compound  system  functional  remark  ⁶⁹Ga Fermi-contact hyperfine constant [MHz]  principal ⁶⁹Ga hyperfine coupling constant of smallest magnitude [MHz]  intermediate-magnitude principal component of the gallium-69 hyperfine interaction [MHz]  principal ⁶⁹Ga HFCC (largest in magnitude) [MHz]
Ga2O3 in the amorphous phase  Ga atom (neighbours O at 1.85, 1.86, 1.89 and 1.89 Å; nearest metal Ga at 2.95 Å; 2.96 Å from the defect) at interstitial H (charge 0; as H on metal; nearest metals Ga at 1.8 Å, Ga at 1.9 Å, Ga at 2.4 Å, Ga at 2.9 Å and Ga at 3.0 Å)  HSE06 on r²SCAN geometries  a learned potential made the glass; the structure isn't a minimum in HSE06; this method's Ga and In couplings were 30 to 70% too small in two measured radicals; the isotropic part lacks core polarization; this form is never the stable one in HSE06  32.6  28.5  28.8  40.5
amorphous oxide with a metal composition of In:Ga:Zn = 2:3:1  Ga atom (neighbours O at 1.84, 1.86, 1.94 and 1.96 Å; nearest metal In at 2.99 Å; 2.01 Å from the defect) at an O vacancy (charge +1; the missing O was bonded to 1 In and 2 Ga; nearest metals Ga at 1.8 Å, Ga at 2.0 Å, In at 2.3 Å, Ga at 3.4 Å and Zn at 3.6 Å)  HSE06 on r²SCAN geometries  not checked against measurements; a learned potential made the glass; this method's Ga and In couplings were 30 to 70% too small in two measured radicals; the isotropic part lacks core polarization; this form is never the stable one in HSE06  187  171  175  216
amorphous oxide with a metal composition of In:Ga:Zn = 1:3:6  Ga atom (neighbours O at 1.87, 1.88 and 1.97 Å; nearest metal Ga at 2.63 Å; 1.12 Å from the defect) with the most spin in its sphere at an O vacancy (charge +1; the missing O was bonded to 2 Ga and 1 Zn; nearest metals Ga at 1.1 Å, Ga at 2.1 Å, Zn at 2.4 Å, Zn at 3.1 Å and Zn at 3.6 Å)  LAK on r²SCAN geometries  not checked against measurements; a learned potential made the glass; the isotropic part lacks core polarization; this form is never the stable one in HSE06  929  862  868  1059
a-GaZnO (Ga:Zn = 2:1)  Ga atom (neighbours O at 1.86, 1.87, 1.87 and 1.89 Å; H at 1.95 Å; nearest metal Ga at 2.72 Å; 1.95 Å from the defect) at an O vacancy holding two H (charge +1; as two H on metals; the missing O was bonded to 2 Ga and 2 Zn; nearest metals Ga at 2.2 Å, Zn at 2.4 Å, Ga at 2.4 Å, Zn at 2.6 Å and Ga at 3.6 Å)  DFT-r2SCAN  a learned potential made the glass; this method's Ga and In couplings were 30 to 70% too small in two measured radicals; the isotropic part lacks core polarization; this form is never the stable one in HSE06  -158  -146  -161  -168
a-InGaO (In:Ga = 1:2)  Ga atom (neighbours O at 1.78, 1.84 and 1.85 Å; nearest metal In at 2.88 Å; 4.68 Å from the defect) with the most spin in its sphere at an O vacancy holding one H (charge 0; as H on metal; the missing O was bonded to 1 In and 2 Ga; nearest metals Ga at 1.6 Å, Ga at 1.7 Å, In at 2.9 Å, Ga at 3.1 Å and Ga at 3.2 Å)  DFT-r2SCAN  not checked against measurements; a learned potential made the glass; this method's Ga and In couplings were 30 to 70% too small in two measured radicals; the isotropic part lacks core polarization; this form is never the stable one in HSE06  1564  1486  1488  1719
a-GaZnO (Ga:Zn = 1:1)  Ga atom (neighbours O at 1.84, 1.84, 1.85 and 1.91 Å; nearest metal Ga at 3.12 Å; 4.7 Å from the defect) at an O vacancy (charge +1; the missing O was bonded to 2 Ga and 1 Zn; nearest metals Ga at 1.6 Å, Zn at 2.6 Å, Ga at 2.7 Å, Ga at 3.1 Å and Zn at 3.2 Å)  LAK on r²SCAN geometries  not checked against measurements; a learned potential made the glass; the isotropic part lacks core polarization; this form is never the stable one in HSE06  24.5  22.8  23.5  27.1
InGaZnO4 in a low-density amorphous state at 5.24 g/cm³  Ga atom (neighbours O at 1.81, 1.81 and 1.88 Å; nearest metal Zn at 2.54 Å; 3.49 Å from the defect) at an O vacancy holding one H (charge 0; as H on metal; the missing O was bonded to 1 In and 2 Zn; nearest metals Zn at 1.9 Å, In at 2.4 Å, Zn at 2.9 Å, Ga at 3.1 Å and Ga at 3.4 Å)  LAK on r²SCAN geometries  not checked against measurements; a learned potential made the glass; the structure isn't a minimum in HSE06; the isotropic part lacks core polarization; this form is never the stable one in HSE06  851  776  778  998
amorphous Ga-Zn oxide (Ga:Zn = 5:1)  Ga atom (neighbours O at 1.83, 1.84, 1.86 and 1.87 Å; H at 2.14 Å; nearest metal Ga at 3.20 Å; 2.14 Å from the defect) at interstitial H (charge 0; as H on metal; nearest metals Ga at 2.0 Å, Ga at 2.1 Å, Ga at 2.3 Å, Ga at 2.5 Å and Ga at 3.0 Å)  LAK on r²SCAN geometries  a learned potential made the glass; the isotropic part lacks core polarization; this form is never the stable one in HSE06  -87.7  -84.3  -87.8  -91.2
amorphous oxide with a metal composition of In:Ga:Zn = 1:3:2  Ga atom (neighbours O at 1.86, 1.88, 1.88 and 1.94 Å; nearest metal Ga at 3.04 Å; 3.99 Å from the defect) at an O vacancy holding one H (charge 0; as H on metal; the missing O was bonded to 1 Ga and 3 Zn; nearest metals Zn at 1.4 Å, Ga at 1.8 Å, Ga at 3.2 Å, Zn at 3.4 Å and Ga at 3.6 Å)  DFT-r2SCAN  not checked against measurements; a learned potential made the glass; this method's Ga and In couplings were 30 to 70% too small in two measured radicals; the isotropic part lacks core polarization; this form is never the stable one in HSE06  50.7  48.7  49.2  54.0
a-GaZnO (Ga:Zn = 1:5)  Ga atom (neighbours O at 1.84, 1.85 and 1.85 Å; nearest metal Zn at 3.13 Å; 1.65 Å from the defect) with the most spin in its sphere at an O vacancy (charge +1; the missing O was bonded to 2 Ga and 1 Zn; nearest metals Ga at 1.6 Å, Ga at 1.9 Å, Zn at 2.2 Å, Zn at 3.0 Å and Zn at 3.4 Å)  DFT-r2SCAN  not checked against measurements; a learned potential made the glass; the structure isn't a minimum in HSE06; this method's Ga and In couplings were 30 to 70% too small in two measured radicals; the isotropic part lacks core polarization; this form is never the stable one in HSE06  1053  992  996  1172
amorphous oxide with a metal composition of In:Ga:Zn = 2:1:1  Ga atom (neighbours O at 1.86, 1.87, 1.96 and 2.08 Å; H at 1.70 Å; nearest metal In at 3.08 Å; 1.7 Å from the defect) at an O vacancy holding two H (charge +1; as two H on metals; the missing O was bonded to 1 In, 1 Ga and 1 Zn; nearest metals Zn at 1.7 Å, Ga at 2.0 Å, In at 2.3 Å, Ga at 2.8 Å and Zn at 3.6 Å)  HSE06 on r²SCAN geometries  a learned potential made the glass; the structure isn't a minimum in HSE06; this method's Ga and In couplings were 30 to 70% too small in two measured radicals; the isotropic part lacks core polarization; this form is never the stable one in HSE06  196  171  174  243
amorphous oxide with a metal composition of In:Ga:Zn = 4:2:3  Ga atom (neighbours O at 1.81, 1.82, 1.85 and 1.89 Å; nearest metal Ga at 2.99 Å; 2.25 Å from the defect) at interstitial H (charge 0; as H on metal; nearest metals In at 2.0 Å, In at 2.2 Å, Ga at 2.3 Å, In at 2.5 Å and In at 3.3 Å)  HSE06 on r²SCAN geometries  a learned potential made the glass; this method's Ga and In couplings were 30 to 70% too small in two measured radicals; the isotropic part lacks core polarization; this form is never the stable one in HSE06  -40.8  -39.1  -40.9  -42.6
amorphous oxide with a metal composition of In:Ga:Zn = 2:1:2  Ga atom (neighbours O at 1.82, 1.86, 1.94 and 2.20 Å; nearest metal Zn at 2.92 Å; 1.7 Å from the defect) at an O vacancy (charge +1; the missing O was bonded to 1 In and 2 Ga; nearest metals Ga at 1.7 Å, Ga at 1.9 Å, In at 2.6 Å, Ga at 3.1 Å and Zn at 3.4 Å)  LAK on r²SCAN geometries  not checked against measurements; a learned potential made the glass; the isotropic part lacks core polarization; this form is never the stable one in HSE06  819  773  775  910
amorphous In-Ga oxide (In:Ga = 1:5)  Ga atom (neighbours O at 1.83, 1.83, 1.88 and 1.98 Å; nearest metal Ga at 2.81 Å; 2.06 Å from the defect) at an O vacancy (charge +1; the missing O was bonded to 1 In and 2 Ga; nearest metals Ga at 2.1 Å, In at 2.1 Å, Ga at 2.6 Å, Ga at 2.9 Å and Ga at 3.4 Å)  LAK on r²SCAN geometries  not checked against measurements; a learned potential made the glass; it may ionize in a larger cell; the isotropic part lacks core polarization; this form is never the stable one in HSE06  386  373  375  411
amorphous oxide with a metal composition of In:Ga:Zn = 1:2:1  Ga atom (neighbours O at 1.84, 1.91 and 1.96 Å; nearest metal Zn at 2.84 Å; 1.71 Å from the defect) with the most spin in its sphere at an O vacancy (charge +1; the missing O was bonded to 1 In and 2 Ga; nearest metals Ga at 1.7 Å, In at 2.7 Å, Ga at 2.9 Å, Ga at 3.0 Å and Zn at 3.1 Å)  HSE06 on r²SCAN geometries  not checked against measurements; a learned potential made the glass; this method's Ga and In couplings were 30 to 70% too small in two measured radicals; the isotropic part lacks core polarization; this form is never the stable one in HSE06  3675  3593  3594  3839
amorphous oxide with a metal composition of In:Ga:Zn = 1:4:1  Ga atom (neighbours O at 1.85, 1.91, 1.92 and 2.03 Å; H at 1.87 Å; nearest metal Ga at 2.86 Å; 1.87 Å from the defect) at an O vacancy holding two H (charge +1; as H2; the missing O was bonded to 1 In and 2 Ga; nearest metals Ga at 2.1 Å, In at 2.5 Å, Ga at 2.6 Å, Ga at 2.9 Å and Ga at 3.4 Å)  HSE06 on r²SCAN geometries  not checked against measurements; a learned potential made the glass; this method's Ga and In couplings were 30 to 70% too small in two measured radicals; the isotropic part lacks core polarization; this form is never the stable one in HSE06  573  531  535  654
amorphous oxide with a metal composition of In:Ga:Zn = 1:1:4  Ga atom (neighbours O at 1.84, 1.90 and 1.94 Å; nearest metal Zn at 2.76 Å; 1.66 Å from the defect) with the most spin in its sphere at an O vacancy (charge +1; the missing O was bonded to 1 Ga and 3 Zn; nearest metals Ga at 1.7 Å, Zn at 1.7 Å, Zn at 2.2 Å, Zn at 2.6 Å and Zn at 2.9 Å)  HSE06 on r²SCAN geometries  not checked against measurements; a learned potential made the glass; this method's Ga and In couplings were 30 to 70% too small in two measured radicals; the isotropic part lacks core polarization; this form is never the stable one in HSE06  2468  2385  2387  2631